Be₂Cd₃Se₄Te [Imm2] by r2SCAN (remark: doubtful) -> directionally averaged hole effective mass (harmonic mean) 0.350 m_e